BSE on r2SCAN predicts that Ag2CdSnSeS3 (P1) has a X-ray linear dichroism (XLD) at the sulfur K edge of 0.42 Mb and a BSE core-exciton binding energy of the first S K-edge peak of -0.2 eV.
BSE on r2SCAN gives tetragonal AgAlSnS4 (I-4, no. 82) a X-ray linear dichroism (XLD) at the sulfur K edge of 0.05 Mb and a BSE core-exciton binding energy of the first S K-edge peak of 1.1 eV.
BSE on r2SCAN gives Ag2CdSiTe3S (Cm) a X-ray linear dichroism (XLD) at the sulfur K edge of 0.26 Mb and a BSE core-exciton binding energy of the first S K-edge peak of -2.8 eV.
BSE on r2SCAN gives 4H-tin disulfide a X-ray linear dichroism (XLD) at the sulfur K edge of 0.19 Mb and a BSE core-exciton binding energy of the first S K-edge peak of 0.0 eV.